Within BLYP, RbLiSnCl6 in P312 (at 3 GPa) is found to have an average high-frequency dielectric constant of 2.911, a static refractive index n(0) averaged over directions of 1.706 and an extraordinary minus ordinary refractive index of -0.065.